Computed values

Calculations on the (110) surface of Fe2NbTi3 (P4/mmm) (d_slab = 10.4 Å) with r2SCAN meta-GGA yield a mean nearest-neighbour distance of 2.511 Å, a slab thickness between the outermost nuclei of 8.490 Å and a minimum interatomic distance of 2.333 Å.